Computed values

According to LAK ΔSCF on r²SCAN geometries, an O atom (bonded to 3 Hf at 2.05 to 2.25 Å; 2.8 Å from the defect's centre; 4.3 Å into the amorphous HfO2 from the electrode's outer plane) at N on O's site (2.0 Å into the amorphous HfO2 from the electrode's outer plane) in a stack of amorphous HfO₂/amorphous SiO₂ stack sandwiched between TiN(001) electrodes with 1.7 additional oxygen atoms/nm² (remark: atoms' shifts narrowly missed their lab check; one small model of the interface) has a core-level O 1s binding-energy shift (relative to the same atom without the defect) of -0.18 eV.
According to HSE06 ΔSCF on r²SCAN geometries, F on O's site next to interstitial H in cubic Y2O3 in Ia-3 (charge 0, atom: O with 4 Y at 2.19 to 2.35 Å, 4.6 Å from the defect) (remark: such values missed their lab check) has a core-level O 1s binding-energy shift (relative to the perfect crystal) of 0.25 eV.
At the RPBE ΔSCF on r²SCAN+rVV10 geometries level, an O atom (bonded to C, and to Mo of the surface) of intact adsorbed CoCp(CO)2 on Mo(110), with half a layer of O in threefold hollows (2×1) (coverage 0.89 per nm²) (remark: not checked against measurements) shows a core-level O 1s binding-energy shift (relative to O bonded to C in gaseous CoCp(CO)2, after adding the adsorbate-free surface's work function) of -2.68 eV.
At the r²SCAN ΔSCF on HSE06 geometries level, an O atom (bonded to 3 Hf at 2.04 to 2.09 Å; 5.0 Å into the amorphous HfO2 from the interface) in a stack of overlayer of HfO₂ on (001)-oriented InP terminated by indium atoms (remark: atoms' shifts narrowly missed their lab check; one small model of the interface) shows a core-level O 1s binding-energy shift (relative to the mean line inside the amorphous HfO2) of -0.05 eV.
At the r²SCAN ΔSCF level, an O atom (neighbours Ga at 1.85 Å (which has 4 O), Ga at 1.88 Å (4 O), Ga at 1.92 Å (4 O); 2.38 Å from the defect) at an O vacancy (charge +2; the missing O was bonded to 3 Ga; nearest metals Ga at 2.4 Å, Ga at 2.4 Å, Ga at 3.0 Å, Ga at 3.2 Å and Ga at 3.5 Å) in amorphous Ga₂O₃ (remark: not checked against measurements; a learned potential made the glass; includes a lasting rearrangement of the glass; without the cell's charged background, about 0.2 eV higher per unit of positive charge) shows a core-level O 1s binding-energy shift (relative to its element's mean in the defect-free film) of 0.72 eV.
At the RPBE ΔSCF on r²SCAN+rVV10 geometries level, an O atom (in C8H10O2Ru; bonded to C; one of 2 alike) of the adsorbed product of the step Ru(dmbd)(CO)3 → Ru(dmbd)(CO)2* + CO* (dmbd = 2,3-dimethylbutadiene) on clean (111) surface of aluminum (adsorbed at a surface density of 0.91 × 10¹⁴ per cm²) (remark: not checked against measurements; the product may have lower forms) shows a core-level O 1s binding-energy shift (relative to O bonded to C in gaseous Ru(dmbd)(CO)3, after adding the adsorbate-free surface's work function) of -2.28 eV.
According to PBEsol ΔSCF on HSE06 geometries, an O atom (bonded to 3 Ga at 1.84 to 1.93 Å; 5.5 Å into the β-Ga2O3 from the interface) in a stack of amorphous SiO₂ on (010) β-Ga₂O₃ (remark: atoms' shifts narrowly missed their lab check; one small model of the interface) has a core-level O 1s binding-energy shift (relative to the mean line inside the β-Ga2O3) of -0.22 eV, an initial-state part of the O 1s shift (relative to the mean line inside the β-Ga2O3) of -0.22 eV and a final-state (screening) part of the O 1s shift (relative to the mean line inside the β-Ga2O3) of 0.00 eV.
According to PBEsol ΔSCF on HSE06 geometries, an O atom (bonded to 2 Si at 1.63 to 1.64 Å with an angle of 134°; 4.0 Å from the defect's centre; 2.5 Å into the amorphous SiO2 from the interface) at an O vacancy (charge 0; 5.6 Å into the amorphous SiO2 from the interface) in a stack of SiO₂ on (001)-oriented Si₀.₇₅Ge₀.₂₅ strained to match the silicon lattice (remark: atoms' shifts narrowly missed their lab check; one small model of the interface; the alloy is an ordered stand-in) has a core-level O 1s binding-energy shift (relative to the mean line inside the amorphous SiO2 without the defect) of -0.10 eV, an initial-state part of the O 1s shift (relative to the mean line inside the amorphous SiO2 without the defect) of 0.27 eV and a final-state (screening) part of the O 1s shift (relative to the mean line inside the amorphous SiO2 without the defect) of -0.37 eV.
At the LAK ΔSCF on r²SCAN geometries level, an O atom (neighbours Zn at 1.97 Å (which has 5 O), In at 2.10 Å (5 O), In at 2.18 Å (5 O), In at 2.27 Å (5 O); 2.55 Å from the defect) at an O vacancy holding one H (charge +1; as H on metal; the missing O was bonded to 4 In; nearest metals In at 2.1 Å, In at 2.3 Å, In at 2.3 Å, In at 2.5 Å and Ga at 3.5 Å) in amorphous In-Ga-Zn-O (In:Ga:Zn = 3:1:2) (remark: not checked against measurements; a learned potential made the glass; without the cell's charged background, about 0.2 eV higher per unit of positive charge) shows a core-level O 1s binding-energy shift (relative to its element's mean in the defect-free film) of 0.14 eV.
At the r²SCAN ΔSCF level, an O atom (of a hydroxyl; neighbours Ga at 2.05 Å (which has 5 O), Ga at 2.10 Å (5 O), Zn at 2.18 Å (4 O); H at 0.966 Å; 0.97 Å from the defect) at interstitial H (charge -1; as a hydroxyl; nearest metals Ga at 2.5 Å, Ga at 2.6 Å, Zn at 2.6 Å, Ga at 2.8 Å and Zn at 2.9 Å) in amorphous InGaZnO4 (cooled at 270 K/ps) (remark: a learned potential made the glass; it may ionize in a larger cell; metals trap two of the electrons, and in HSE06 such forms are almost never as stable as charge +1; without the cell's charged background, about 0.2 eV higher per unit of positive charge) shows a core-level O 1s binding-energy shift (relative to its element's mean in the defect-free film) of 1.86 eV.
At the r²SCAN ΔSCF on r²SCAN+rVV10 geometries level, an O atom (bonded to 3 Ru of the surface) of the adsorbed product of the step MoO2Cl2 → MoOCl2* + O* on clean (0001) surface of ruthenium (adsorbed at a surface density of 0.99 × 10¹⁴ per cm²) (remark: not checked against measurements; the product may have lower forms) shows a core-level O 1s binding-energy shift (relative to O bonded to Mo in gaseous MoO2Cl2, after adding the adsorbate-free surface's work function) of -2.99 eV, an initial-state part of the O 1s shift (relative to O bonded to Mo in gaseous MoO2Cl2, after adding the adsorbate-free surface's work function) of 0.31 eV and a final-state (screening) part of the O 1s shift (relative to O bonded to Mo in gaseous MoO2Cl2, after adding the adsorbate-free surface's work function) of -3.30 eV.
According to HSE06 ΔSCF on r²SCAN geometries, an O atom (neighbours Ga at 1.84 Å (which has 4 O), Ga at 1.84 Å (3 O), Zn at 1.96 Å (4 O); 2.39 Å from the defect) at an O vacancy holding one H (charge -1; as H on metal; the missing O was bonded to 3 Ga; nearest metals Ga at 1.8 Å, Ga at 2.4 Å, Ga at 2.5 Å, Ga at 2.6 Å and Zn at 3.0 Å) in amorphous Ga-Zn oxide (Ga:Zn = 2:1) (remark: not checked against measurements; a learned potential made the glass; metals trap two of the electrons, and in HSE06 such forms are almost never as stable as charge +1; without the cell's charged background, about 0.2 eV higher per unit of positive charge) has a core-level O 1s binding-energy shift (relative to its element's mean in the defect-free film) of -0.51 eV.